r2SCAN with half a core hole gives the O atom (of those within 4 Å) whose 1s level changes most at an O vacancy (charge 0) in amorphous indium zinc oxide with an atomic In:Zn ratio of 1:3 (remark: such values missed their lab check; a learned potential made the glass; most sites may ionize in a larger cell; some sites aren't minima in HSE06; some sites include a lasting rearrangement of the glass) a shift of the intensity-weighted mean energy of the oxygen K-edge absorption from the same atom's defect-free value, averaged across 27 sites of -0.13 eV, a ΔE_centroid (O K-edge XAS, same atom with defect minus without, min over 27 sites) of -0.63 eV, a maximum signed shift among 27 sites of the O K-edge NEXAFS centroid from that of the same atom in the defect-free cell of 0.13 eV, an O K-edge NEXAFS centroid shift scatter (1σ, N = 27 sites) of 0.17 eV, a site-averaged oxygen K-edge X-ray absorption centroid shift (3 sites bonded to 2 indium and 2 zinc atoms, each referenced to the same atom without the defect) of -0.26 eV and a site-averaged oxygen K-edge X-ray absorption centroid shift (4 sites bonded to 3 indium and 1 zinc atoms, each referenced to the same atom without the defect) of -0.12 eV.